Q: What does r²SCAN+rVV10 give for Hg1 Mg1 P2 S6 (R3)?
A: The computed band gap is 2.00 eV.

Q: What does HSE06 give for F4 O4 Sr3 W1 (P4̄3m)?
A: The computed band gap is 6.93 eV.